When Hf2SnO6 [P42/mnm] (partner: Ag(001)) is calculated with a learned potential, on a structure that it relaxed and DFT didn't, the MLIP work of adhesion Wad with Ag(001) (MLIP-relaxed structure, no DFT relaxation) is 0.97 J/m2.